Computed values

| Crystal | Symmetry | Method | Remark | net spin moment [Bohr magnetons per atom] |
|---|---|---|---|---|
| Al1 Rb1 Te2 | No. 15 | r2SCAN meta-GGA | - | 0.0 |
| alpha-FeSi$_2$ | - | r2SCAN meta-GGA | the magnetic order is undecided | 0.0 |
| Hg2 Pb5 Pd4 Se5 | No. 123 | r2SCAN meta-GGA | - | 0.0 |
| K2 S3 | No. 36 | r2SCAN meta-GGA | - | 0.0 |
| NbS3-I | P-1 | r²SCAN+rVV10 | - | 0.0 |
| Pt1 Re1 Rh1 | No. 107 | r2SCAN meta-GGA | - | 0.0 |
| Hg1 In5 Pt6 | No. 189 | r²SCAN+rVV10 | - | 0.0 |
| Mo3 Rh1 | No. 223 | r2SCAN meta-GGA | - | 0.0 |